First-principles data

We ran PBEsol on monoclinic Mg2Pd2Ga3 in No. 12 and found that its average volume per atom is 16.8 Å³/atom.
When SrAuO2 in C2/m is calculated with MACE-MPA-0 (machine-learned potential), the average volume per atom is 16.3 Å³/atom.